Calculated properties

Crystal  Space group  System  experimental value  Functional  Remark  Workfunction [eV]
In2Bi(10-10) slab  P63/mmc  9.5 Å thick layer  -  DFT (PBE)  -  3.9
NiFe  -  (101)-oriented film, ≈10-Å-thick layer, film plane {111} in the underlying cubic frame  -  DFT (PBE)  -  4.9
WSiC2(11-20) slab  P3m1  7.8 Å thick layer  -  DFT (PBE)  -  4.6
SnGe(11-20) slab  P63/mmc  4.1 Å thick layer  -  DFT (LDA)  -  4.7
GaAl2N2As(1 0 0) slab  I-4m2  10.1 Å thick layer  -  DFT (PBEsol)  -  3.7
TaAsBr  -  atomically thin sheet  -  DFT (PBEsol)  doubtful  3.9
HfZr2N3(10-10) slab  P-3m1  11.2 Å thick layer  -  DFT (PBE)  -  3.8
rock-salt ZrC  Fm-3m  (110) surface, 8.3 Å film  ZrC (Fm-3m): work function = 3.8 eV  DFT (r2SCAN)  -  3.5